The 197Au Mössbauer parameters of Sc3PdAu2In3 [#189] was studied in r2SCAN, where its Au quadrupole splitting equals 2.72 mm/s, its EFG V_zz (Au) equals 25.6 ×10²¹ V/m² and its Au quadrupolar asymmetry parameter η_Q equals 0.00.
Within r2SCAN with HSE06 band edges, a Ba self-interstitial in witherite (barium carbonate) (Δμ at the growth limit of lowest defect ΔH_f) (remark: further charges may be stable) is found to have a defect formation energy at mid-gap of 2.47 eV.
Free holes in red zinc diphosphide was studied in HSE06 + spin-orbit coupling, where its absolute Seebeck coefficient S(T = 600 K) at doping level N = 1e+18 cm⁻³ equals 672 uV/K, its absolute Seebeck coefficient S(T = 600 K) at doping level N = 1e+19 cm⁻³ equals 474 uV/K, its absolute Seebeck coefficient S(T = 600 K) at doping level N = 1e+20 cm⁻³ equals 281 uV/K and its absolute Seebeck coefficient S(T = 600 K) at doping level N = 1e+21 cm⁻³ equals 114 uV/K.
Free holes in SrCaSn2O6 [#31] was studied in HSE06 + spin-orbit coupling, where its maximum PF/τ at 300 K equals 15 ×10¹⁰ W/(m K² s), its maximum PF/τ at 600 K equals 22 ×10¹⁰ W/(m K² s) and its maximum PF/τ at 900 K equals 24 ×10¹⁰ W/(m K² s).
BaSn2S5 [#56] was studied in r2SCAN + spin-orbit coupling, where its ratio of electrical conductivity to relaxation time at 900 K without doping equals 2.8e-05 ×10¹⁸ per Ω m s.
The 193Ir Mössbauer parameters of Sc3IrGe3 [#62] was studied in r2SCAN, where its Ir quadrupole splitting equals -0.96 mm/s, its EFG V_zz (Ir) equals -6.00 ×10²¹ V/m² and its Ir quadrupolar asymmetry parameter η_Q equals 0.45.
Within HSE06 + spin-orbit coupling, gamma-indium(III) selenide is found to have a Seebeck coefficient S of the undoped material at 900 K of -947 uV/K.
The 197Au Mössbauer spectrum of Sr2Pd3AuZn4 [P-4m2] was studied in r2SCAN, where its Au quadrupole splitting equals 2.29 mm/s, its EFG V_zz (Au) equals 21.6 ×10²¹ V/m² and its Au quadrupolar asymmetry parameter η_Q equals 0.00.
In the lab, TiC (Fm-3m) shows a formation enthalpy of -184.5 kJ/mol, or -0.9561 eV/atom (298 K). Within r2SCANh, cubic titanium carbide is found to have an E_form of -1.01 eV atom⁻¹.
Within r2SCAN, FeNi2Au [Pmmm] is found to have an EFG V_zz (Au) of -9.55 ×10²¹ V/m², an Au quadrupolar asymmetry parameter η_Q of 0.86, an Au quadrupolar coupling constant C_Q (absolute value) of 126 MHz and a highest-frequency Au NQR line of 70.5 MHz.
Within r2SCAN with HSE06 band edges, a Cu-on-Sr antisite defect in SrCu2GeSe4 [#40] (Δμ at the growth limit of lowest defect ΔH_f) is found to have a defect formation energy at mid-gap of 0.87 eV.
Within r2SCAN + spin-orbit coupling, Mn2Ni5Ge [Pbam] is found to have a magnetocrystalline anisotropy energy per unit volume of 0.21 MJ/m³, a magneto-crystalline anisotropy energy E_MCA of 0.017 meV per magnetic atom, a magnetic anisotropy field H_K of 0.41 T, a magnetic hardness parameter κ of 0.40 and a BH_max limit of 287 kJ/m³.
Pm replacing In in InGaO3 II (Δμ at the growth limit of lowest defect ΔH_f) was studied in r2SCAN with HSE06 band edges, where its defect formation energy at mid-gap equals 1.15 eV.
Mg replacing Sc in double perovskite Ba2ScTaO6 (Δμ at the growth limit of lowest defect ΔH_f) was studied in r2SCAN with HSE06 band edges, where its formation energy at the VBM for charge state +2 equals -0.09 eV, its formation energy at the VBM for charge state 0 equals 1.04 eV and its formation energy at the VBM for charge state -1 equals 1.61 eV.
Within r2SCAN+U, Mg2FePtO6 [#146] is found to have an rms displacement of O along c at 298 K of 0.077 Å and a root mean square atomic displacement (O, ⊥ c, 298 K) of 0.072 Å.
Na3In3USe8 [R-3m] was studied in r2SCAN+rVV10, where its Se 4p orbital occupancy per atom equals 4.7 and its centroid of the occupied Se 4p PDOS (E_VBM = 0) equals -2.49 eV.